[r2SCAN] Nb3TaZr in Cmcm, no. 63: wavelength of the dip in R(λ) = 540 nm, reflectivity at the bottom of the spectral dip = 46 %
[r2SCAN+rVV10] RhPtTe2 in R3m, no. 160: wavelength of the dip in R(λ) = 650 nm, reflectivity at the bottom of the spectral dip = 57 %
[r2SCAN] Zr6Ge2B in P-62m, no. 189: wavelength of the dip in R(λ) = 450 nm, reflectivity at the bottom of the spectral dip = 36 %
[r2SCAN] Mg3Ca2Sr in P4/mmm, no. 123: wavelength of the dip in R(λ) = 650 nm, reflectivity at the bottom of the spectral dip = 57 %